Computed values

| formula | symmetry | method | volume [Å³ per atom] |
|---|---|---|---|
| ZrTe₅ | Cmcm | optB86b-vdW | 33.5 |